First-principles data

* Cl4F2Rb2W (No. 12): r2SCAN+U+rVV10 mean atoms-in-molecules (AIM) charge on Rb 0.89 e, mean atoms-in-molecules (AIM) charge on W 2.37 e, mean atoms-in-molecules (AIM) charge on Cl -0.67 e, mean atoms-in-molecules (AIM) charge on F -0.74 e
* CaFeNbO7Zr (No. 15): r2SCAN+U mean atoms-in-molecules (AIM) charge on Ca 1.63 e, mean atoms-in-molecules (AIM) charge on Fe 1.92 e, mean atoms-in-molecules (AIM) charge on Zr 2.69 e, mean atoms-in-molecules (AIM) charge on Nb 2.90 e, mean atoms-in-molecules (AIM) charge on O -1.31 e